Calculated properties

With GGA-PBE, we obtain for Ti substituting for Sc in ScInO3 (space group R-3) (25% Ti) a lattice constant a of 5.451 Å, a lattice constant c of 14.63 Å, a mean distance from the doped site to its 6 nearest neighbours of 2.047 Å and a change in volume per atom of -0.452 %.
Calculations on Ti_Mn in triclinic NaMnO₂ (space group P1̄, #2) (1 in 8) with GGA-PBE yield a lattice constant a of 2.896 Å, a lattice constant b of 3.198 Å, a lattice constant c of 5.598 Å, a mean distance from the doped site to its 4 nearest neighbours of 1.978 Å and a change in volume per atom of -0.777 %.
With PBE+D3(BJ), we obtain for tetragonal PbZrS₂F₂ (space group P4mm, #99) a lattice constant a of 3.693 Å, a lattice constant c of 7.428 Å, a density of 6.567 g/cm³, a mean distance to the nearest neighbour of 2.467 Å and a mean spacing of the layers of 7.428 Å.
With r2SCAN+D3(BJ), we obtain for In_Pt in trigonal SnPt₂Se₆ (space group P3̄m1, #164) (25% In) a lattice constant a of 3.783 Å, a lattice constant c of 16.72 Å, a mean distance from the doped site to its 6 nearest neighbours of 2.721 Å and a change in volume per atom of 1.198 %.